amorphous In-Zn mixed oxide with a molar In-to-Zn ratio of 1:5, Zn atom (neighbours O at 1.89, 1.98 and 2.20 Å; H at 1.58 Å; nearest metal Zn at 2.56 Å; 1.58 Å from the defect) at an O vacancy holding two H (charge 0; as two H on metals; the missing O was bonded to 1 In and 3 Zn; nearest metals Zn at 2.0 Å, Zn at 2.1 Å, In at 2.4 Å, Zn at 2.6 Å and Zn at 2.6 Å)
functional: HSE06 on r²SCAN geometries
remark: such values missed their lab check; a learned potential made the glass
⁶⁷Zn NMR quadrupolar coupling parameter C_Q: 35.4 MHz
η (EFG): 0.65

MoOCl4* dissociation to MoOCl3* + Cl* on O/Mo(110) with 5.3 O atoms/nm², lateral cell area: 1.12 nm²
functional: rev-vdW-DF2
remark: this method puts whole depositions too far uphill; the layer rearranges into a higher form than its reference, and a lower one may exist; an adsorbed state may be short-lived; it may split as it lands
reaction energy relative to isolated adsorbed species, without coadsorbate interactions: -0.87 eV